First-principles data

Calculations on a copper substitutional on gold in Ni2AuIn [P4/mmm] (substituted fraction x = 1/8) with r2SCAN+rVV10 yield a substitutional energy of 0.28 eV.

With LMBJ, we obtain for Mg5SeTe4 [I-4m2] an electron band mass of 0.28 m₀.

Calculations on the (110) surface of Ba2LuWO6 [Fm-3m] (11.7 Å film) with DFT-HSE06 yield a computed band-gap energy of 0.00 eV.

Calculations on Hf2Ti3Ge4(010) [P21/c] (10.3 Å thin film) with HISS yield an electronic density of states near the Fermi level (within about 0.2 eV) of 0.461 states/eV per atom.

With LC-ωPBE, we obtain for Pb substituting for Sc (site 2 of 3) in Sc3InAl2N6 [Pm] (1 in 12) a computed HOMO-LUMO energy gap ΔEHL of 5.354 eV, a cell spin magnetic moment of 1 Bohr magnetons and a maximum local spin moment of 0.232 Bohr magnetons.

Calculations on a hafnium substitutional on zirconium in ZrNi2Si2 [I4/mmm] (substituted fraction x = 1/5) with DFT-HSE06 yield a substitutional energy of 0.35 eV.

Calculations on a neutral gold vacancy (site 1 of 3) in PdAu3 [Pmm2] (32 atoms/cell) with DFT-HSE06 yield an electronic density of states near the Fermi level (within about 0.4 eV) of 0.256 states/eV per atom.

With DFT-PBEsol, we obtain for neutral zinc on the aluminum site (next to 6 Al and 6 Zn) in Zn2Al3 [P-3m1] (35 atoms/cell) an electronic density of states near the Fermi level (within about 0.4 eV) of 0.369 states/eV per atom.

Calculations on the (11-20) surface of Li2S [P63/mmc] (9.7 Å film) with DFT-PBEsol yield an ionisation energy of 5.02 eV.

Calculations on a neutral selenium vacancy in Cd2Zn2S3Se [P2] (32-atom supercell, referenced to the pure elements) with PET-OMat-S (machine-learned potential) yield a ΔEf of 2.67 eV.

Calculations on a neutral Ti-on-Nb antisite in TiNbCSn [P-3m1] (32-atom cell) with HSE12s yield an electronic density of states near the Fermi level (within about 0.4 eV) of 0.397 states/eV per atom.

Calculations on K substituting for Ti in epsilon-Ti2N [P42/mnm] (1 in 16) with DFT-PBEsol yield an electronic density of states near the Fermi level (within about 0.4 eV) of 0.624 states/eV per atom.

With revTPSS, we obtain for a sheet of MoTe2 [P-6m2] (2 layers) an electron band mass of 0.52 m₀.

With r2SCAN+rVV10, we obtain for Hf2Sb(001) [I4/mmm] (4.7 Å thin film) a computed band-gap energy of 0.00 eV.

Calculations on a neutral tungsten vacancy (site 3 of 3) in NbW3Se6Te2 [Pm] (24-atom supercell, referenced to the pure elements) with SevenNet-0 (machine-learned potential) (remark: doubtful: it includes the strain energy of another functional's geometry) yield a ΔEf of 2.27 eV.

Calculations on RbKMgH4(100) [I4mm] (6.1 Å thin film) with DFT-PBEsol yield an ionisation energy of 3.44 eV.

With DFT-r2SCAN, we obtain for NbMo3Ir6Co6 [Imm2] a formation energy of -0.22 eV/atom.

Calculations on Ti substituting for Hf in HfZrAsP [P-3m1] (1 in 8) with DFT-HSE06 yield a substitutional energy of 0.43 eV.

Calculations on a neutral As-on-Al antisite (site 1 of 7) in Al7P3As4 [R3m] (42-atom cell, from the pure elements) with SevenNet-0+D3(BJ) (machine-learned potential) yield a ΔEf of 1.46 eV.

Calculations on a magnesium substitutional on indium in Hf2Nb2In [I4/mmm] (substituted fraction x = 1/5) with r2SCAN+rVV10+SOC yield an electronic density of states near the Fermi level (within about 0.4 eV) of 0.854 states/eV per atom.

With DFT-HSE06, we obtain for V2MoMn(110) [F-43m] (4.2 Å thin film) an electronic density of states near the Fermi level (within about 0.2 eV) of 0.596 states/eV per atom.

Calculations on a palladium substitutional on iridium in MgIrCuAl [F-43m] (substituted fraction x = 1/8) with DFT (LDA) (remark: doubtful) yield an electronic density of states near the Fermi level (within about 0.4 eV) of 0.370 states/eV per atom.

Calculations on the (001) surface of NaLiTe [Pnma] (8.3 Å film) with TPSS yield a conduction band minimum below the vacuum level of 1.66 eV.

With DFT-r2SCAN, we obtain for Cu2FeSnS4(100) [I-42m] (10.8 Å thin film) (remark: not the ground state) an electronic density of states near the Fermi level (within about 0.2 eV) of 0.350 states/eV per atom, a DOS spin polarization near EF of 54.56 % and a maximum local spin moment of 3.419 Bohr magnetons.